{"formula": "rutile GeO2", "sg": "P42/mnm", "case": "Rh on Ge's site", "xc": "r2SCAN with HSE06 band edges", "zero-phonon energy for hole capture at a centre of charge -1 [eV]": 2.35, "reorganization energy for hole capture by the q = -1 defect [eV]": 0.70, "mean energy of the phonons coupled to hole capture by a centre of charge -1 [meV]": 92, "lower bound on the Huang–Rhys factor S for hole capture in charge state -1": 7.6, "classical barrier height Eb for nonradiative h⁺ capture at q = -1 [eV]": 0.98, "FWHM at 300 K of the luminescence from hole capture by a centre of charge -1 [eV]": 0.62}